Calculated properties

SrIrZn2 in P63/mmc, Au substituting for Zn, 1 in 16 by HSE06 (remark: doubtful: the cells may differ in a second way, such as a distortion that only some of them made, so their differences needn't come from the stated change) → substitution energy 0.07 eV
MgAg2GeS4 in I-4, #82, P atom occupying a S lattice site (PS), 1 of 16 replaced by r2SCAN → substitution energy 1.95 eV
Pb2CdSn3S6 in P-1, #2, In atom occupying a Cd lattice site (InCd), 1 of 4 replaced by PET-OMAD-S (machine-learned potential) → substitution energy 0.12 eV
CoAuCuSn3 in P-3m1, #164, Fe atom occupying a Cu lattice site (FeCu), 1 of 6 replaced by PET-OMat-S (machine-learned potential) → substitution energy 0.26 eV
Pd4Cu3As in I4/mmm, #139, Ga atom occupying an As lattice site (GaAs), 1 of 4 replaced by HSE06 → substitution energy -1.30 eV
wurtzite GaP in P6_3mc, #186, Li atom occupying a Ga lattice site (LiGa), 1 of 18 replaced by BEEF-vdW (remark: doubtful) → substitution energy 1.63 eV
Sr3Pt4Ge2 in C2/m, #12, K atom occupying a Sr lattice site (KSr) (12-fold site), 1 of 9 replaced by r2SCAN → substitution energy 1.82 eV
HfTe5 in Cmcm, #63, Na atom occupying a Hf lattice site (NaHf), 1 of 6 replaced by r2SCAN+rVV10 → substitution energy 2.69 eV
Ta4Pt5Ge5 in P1, #1, Bi atom occupying a Ge lattice site (BiGe) (9-fold site), 1 of 10 replaced by optB86b-vdW (remark: doubtful: it includes the strain energy of another functional's geometry) → substitution energy 1.87 eV
HfCr6P4 in P-6m2, Sb substituting for P (6-fold site), 1 in 12 by r2SCAN+rVV10 (remark: doubtful: it includes the strain energy of another functional's geometry) → substitution energy 0.59 eV
Bi12SnO20 in I23, #197, S atom occupying an O lattice site (SO) (3-fold site), 1 of 20 replaced by MACE-MPA-0+D3(BJ) (machine-learned potential) → substitution energy 1.87 eV
HfWCr4 in F-43m, #216, Cu atom occupying a Cr lattice site (CuCr), 1 of 16 replaced by PBEsol → substitution energy 0.62 eV
Hf2CoAl8 in Cmmm, #65, Pb atom occupying an Al lattice site (PbAl) (site 1 of 3), 1 of 24 replaced by PBEsol → substitution energy 1.81 eV
β-GaS in P6_3/mmc, #194, Al atom occupying a Ga lattice site (AlGa), 1 of 16 replaced by rVV10 → substitution energy -0.63 eV
BaMg2Ge2 in I4/mmm, #139, Pb atom occupying a Mg lattice site (PbMg), 1 of 10 replaced by MS2 (remark: doubtful: it includes the strain energy of another functional's geometry) → substitution energy 0.96 eV
CoGaGe in P4/nmm, #129, Mn atom occupying a Co lattice site (MnCo), 1 of 8 replaced by r2SCAN (remark: doubtful) → substitution energy 0.46 eV
Ti7Al in Fm-3m, #225, Ga atom occupying an Al lattice site (GaAl), 1 of 4 replaced by r2SCAN → substitution energy -0.17 eV
Bi2O2Te in I4/mmm, #139, Pb atom occupying a Bi lattice site (PbBi), 1 of 10 replaced by PBEsol (remark: doubtful: the cell isn't fully relaxed) → substitution energy 0.14 eV
NiSi2 in Fm-3m, #225, Cd atom occupying a Si lattice site (CdSi), 1 of 32 replaced by optB88-vdW (remark: doubtful: it includes the strain energy of another functional's geometry) → substitution energy 0.31 eV
RbK2P in Fm-3m, #225, Bi atom occupying a P lattice site (BiP), 1 of 8 replaced by r2SCAN → substitution energy -0.52 eV
Pd3In in Pm-3m, #221, Be atom occupying a Pd lattice site (BePd), 1 of 24 replaced by HSE06 → substitution energy -0.35 eV
Na2ScSbTe4 in P2/m, #10, Sn atom occupying a Sb lattice site (SnSb), 1 of 4 replaced by PET-OMat-S (machine-learned potential) → substitution energy -0.23 eV
ordered Hf0.375Zr0.625N in R-3m, #166, Bi atom occupying a Zr lattice site (BiZr) (site 3 of 3), 1 of 10 replaced by HSE06 → substitution energy 7.91 eV
BaSF in C2/m, #12, Cs atom occupying a Ba lattice site (CsBa), 1 of 8 replaced by r2SCAN → substitution energy 3.65 eV